Computed values

* antiperovskite Na$_{3}$OCl: r²SCAN with HSE06 band edges (remark: only lower bounds) p-type doping limit above the VBM 0.83 eV, n-type doping limit (E$_{CBM}$ − E$_{F}$) -0.37 eV
* Cu$_{2}$Cd$_{0.75}$Mg$_{0.25}$SiSe$_{4}$ (No. 31), configurationally random alloy: r2SCAN meta-GGA mean separation between nearest-neighbor cadmium and selenium atoms 2.66 angstrom, mean separation between nearest-neighbor magnesium and selenium atoms 2.60 angstrom
* Zr$_{3}$Pt$_{4}$ (No. 148), (11$\bar{2}$0) facet, 2 Pt termination above Zr: r2SCAN meta-GGA work function 4.48 eV
* CuAu-type NiPt, (001) facet, Ni termination above Pt and, on the other side, Pt termination above Ni: r2SCAN meta-GGA average surface formation energy 2.30 J/m^2, mean tensile surface stress averaged over in-plane directions 2.3 N/m
* Lu$_{2}$Ta$_{2}$O$_{7}$ (No. 227), (100) facet, 5 O termination above O: r2SCAN meta-GGA work function 4.59 eV
* Ba7Nb(BO3)6 (R-3), (10-10) surface, ending in 2 O over BaB2O: r2SCAN meta-GGA energy of occupied surface states above the valence band maximum 0.29 eV, energy separation of unfilled surface states below the conduction-band bottom 0.17 eV, mean in-plane tensile surface stress 0.4 N/m
* YCmCl6 (C2): r²SCAN+rVV10 NN Y–Cl separation 2.64 angstrom, Cm–Cl nearest-neighbor distance 2.71 angstrom
* Co$_{2}$Ni$_{7}$ (No. 162), (0001) facet, 3 Ni termination above Co$_{2}$Ni: r2SCAN meta-GGA work function 4.85 eV
* CuAl$_{2}$O$_{4}$ (No. 227), (111) facet, half a layer of O termination above Cu and, on the other side, half a layer of O termination above 3 Al: r2SCAN meta-GGA average surface formation energy 2.11 J/m^2, mean tensile surface stress averaged over in-plane directions 2.2 N/m
* KCuZrS$_{3}$ (No. 63), V$_\text{Zr}$, at the defect's most favorable μ limit: r²SCAN with HSE06 band edges formation energy in the 0 charge state with the Fermi level at the valence band maximum 1.85 eV, formation energy in the -4 charge state with the Fermi level at the valence band maximum 4.61 eV
* cassiterite (SnO$_{2}$), V$_\text{O}$-V$_\text{Sn}$ associate: HSE06 hybrid DFT (remark: v_O–v_Sn(+2) can rearrange into a lower defect; the host may rearrange around v_O–v_Sn(+2); a lower state of v_O–v_Sn(+2) may be missing; v_O–v_Sn can rearrange into a lower defect; shallow levels aren't counted) highest stable charge state 2 e
* SiO$_{2}$ (No. 154), interstitial carbon diffusion, α-quartz, q = 0: r2SCAN meta-GGA (remark: The r2SCAN search in 72 sites also met a path whose top is at only about 2.5 eV; The lowest form's or the saddle's largest moves, in the smaller cell and then in HSE06, add up to over 0.8 Å, so HSE06's value is less sure; At the saddle that sets its barrier, HSE06 distorts the whole of the smaller supercell about twice as far as r2SCAN does) three-dimensional migration energy 3.36 eV
* AgMo$_{6}$S$_{8}$ Chevrel phase, (10$\bar{1}$1) facet, Ag termination above S and, on the other side, S termination above MoS: r2SCAN meta-GGA average surface formation energy 0.52 J/m^2, mean tensile surface stress averaged over in-plane directions -1.3 N/m
* Ba4PtTi2O10 (Cmce), K on Ba's site, site 8f at 0 0.23 0.1: HSE06 hybrid DFT (remark: further charges may be stable) (0/-1) charge transition level above the VBM 0.52 eV, (0/-1) charge transition level below the CBM 3.19 eV
* Ba$_{3}$Ti$_{2}$S$_{7}$ (No. 139), (110) facet, half a layer of S termination above Ba$_{3}$Ti$_{2}$S$_{3}$, from the bulk band edges: r2SCAN meta-GGA ionization potential (IP) 5.55 eV
* C10H4O4Pb (P-1), (101) surface, ending in O over O and C, from the bulk band edges: HSE06 hybrid DFT ionization potential (IP) 7.32 eV
* Cu$_{2}$ZnSiSe$_{2}$S$_{2}$ (No. 5), V$_\text{Cu}$, at the defect's most favorable μ limit: r²SCAN with HSE06 band edges formation energy in the 0 charge state with the Fermi level at the valence band maximum 0.95 eV, formation energy in the -1 charge state with the Fermi level at the valence band maximum 1.06 eV
* CaAg$_{2}$Ge$_{2}$ (No. 139), isolated Y solute atom: r2SCAN meta-GGA (remark: it replaces Ca) heat of solution ΔH$_{sol}$ at the solubility limit 0.08 eV, change in volume on solute incorporation -3.6 Å³ per solute atom
* ordered Hf$_{0.8}$Zr$_{0.2}$N (No. 87), (110) facet, ZrN termination above HfN: r2SCAN meta-GGA work function 2.51 eV
* Sc$_{4}$Ir$_{3}$Zn (No. 166), (10$\bar{1}$1) facet, Zn termination above Sc: r2SCAN meta-GGA work function 3.53 eV
* ordered Mg$_{0.5}$Cd$_{0.5}$SiP$_{2}$ (No. 82), Si$_\text{Mg}$: r²SCAN with HSE06 band edges E$_{ZPL}$ (hole capture, initial charge +1) 1.25 eV, Franck–Condon shift for hole capture at charge +1 0.35 eV, average phonon energy for hole capture in charge state +1 36 meV, HR factor S, lower limit (h⁺ capture, charge state +1) 9.7, classical barrier ΔE$_{b}$ for non-radiative hole capture in the +1 charge state 0.59 eV, photoluminescence peak energy for radiative recombination of a valence-band hole with the defect in charge state +1 0.90 eV
* monoclinic ZrO$_{2}$ (No. 14), Si$_\text{Zr}$-O$_\text{i}$ associate: r2SCAN meta-GGA (remark: the host may rearrange around Si_Zr–O_i(+2)) pair binding energy (Si$_\text{Zr}$[0] + O$_\text{i}$[+2] ⇌ (Si$_\text{Zr}$–O$_\text{i}$)[+2], isolated defects minus complex) 0.80 eV
* BaAg$_{2}$MnBr$_{8}$ (No. 2): r²SCAN+U+rVV10 exfoliation energy 14.3 meV/Å^2, energy cost per atom of exfoliating a layer 73 meV/atom, IE (monolayer) 6.86 eV, 1L electron affinity 6.37 eV
* Sc$_{3}$WO$_{7}$ (No. 20), (011) facet, 2.5 O (out of 3 O) termination above 2 O and, on the other side, 0.5 O (out of 3 O) termination above 3 O and 2 O: r²SCAN+U average surface formation energy 0.78 J/m^2, energy of occupied surface states above the valence band maximum 0.37 eV, mean tensile surface stress averaged over in-plane directions 3.3 N/m